Computed values

compound; case; method; remark; total electron-impact ionization cross section at 200 eV [Å²]; total electron-impact ionization cross section at 500 eV [Å²]; total electron-impact ionization cross section at 1000 eV [Å²]
gaseous BH2F; name: fluoroborane; binary-encounter-Bethe (BEB) theory on G0W0 levels//ωB97X-D3(BJ); not checked against measurements; 3.04; 1.91; 1.19
gaseous TeF5; name: tellurium pentafluoride; binary-encounter-Bethe (BEB) theory on G0W0 levels//ωB97X-D3(BJ); not checked against measurements; 8.49; 5.62; 3.58
gaseous AuF3; name: gold trifluoride; binary-encounter-Bethe (BEB) theory on G0W0 levels//ωB97X-D3(BJ); not checked against measurements; 8.12; 5.34; 3.39